Simulation summary

We ran PBEsol on rock-salt TiN (space group Fm-3m) and found that its ω_log is 36.2 meV, its defect-free London length λL is 32 nm, its superconducting coherence length in the clean limit is 71 nm, its relative spread of the superconducting gap Δk across the Fermi surface is 41 % and its λep⟨(ħω)²⟩ is 1252 meV².
When PbTlMg₂ (space group Fm-3m) is calculated with PBEsol, the ω_log is 5.2 meV, the defect-free London length λL is 34 nm, the superconducting coherence length in the clean limit is 324 nm, the relative spread of the superconducting gap Δk across the Fermi surface is 24 % and the λep⟨(ħω)²⟩ is 70 meV².
When Pb₂MgH (space group P4/nmm) is calculated with PBEsol, the ω_log is 6.5 meV, the defect-free London length λL is 43 nm, the superconducting coherence length in the clean limit is 86 nm, the relative spread of the superconducting gap Δk across the Fermi surface is 34 % and the λep⟨(ħω)²⟩ is 873 meV².
When Ti₂NH (space group R-3m) is calculated with PBEsol, the ω_log is 34.8 meV and the λep⟨(ħω)²⟩ is 696 meV².
We ran PBEsol on Sn₂Tc (space group I4/m) and found that its ω_log is 14.3 meV and its λep⟨(ħω)²⟩ is 97 meV².
When Li2HgAl (space group F-43m) is calculated with PBEsol, the ω_log is 16.9 meV and the λep⟨(ħω)²⟩ is 231 meV².
When SnPd₂Lu (space group Fm-3m) is calculated with PBEsol, the ω_log is 6.7 meV, the defect-free London length λL is 55 nm, the superconducting coherence length in the clean limit is 206 nm, the relative spread of the superconducting gap Δk across the Fermi surface is 60 % and the λep⟨(ħω)²⟩ is 53 meV².
When Tl₂YCa (space group Fm-3m) is calculated with PBEsol, the ω_log is 8.0 meV, the defect-free London length λL is 45 nm, the superconducting coherence length in the clean limit is 1301 nm and the λep⟨(ħω)²⟩ is 53 meV².
When Be₂Cu₂Co (space group I4/mmm) is calculated with PBEsol, the ω_log is 28.9 meV and the λep⟨(ħω)²⟩ is 249 meV².
We ran PBEsol on PtLa (space group Cmcm) and found that its ω_log is 8.6 meV, its defect-free London length λL is 43 nm, its superconducting coherence length in the clean limit is 4181 nm and its λep⟨(ħω)²⟩ is 41 meV².
When AuAgPd₂ (space group I4/mmm) is calculated with PBEsol, the ω_log is 12.1 meV and the λep⟨(ħω)²⟩ is 26 meV².
We ran PBEsol on ZnAg₂Ba (space group R-3m) and found that its ω_log is 7.8 meV, its defect-free London length λL is 46 nm, its superconducting coherence length in the clean limit is 2181 nm and its λep⟨(ħω)²⟩ is 39 meV².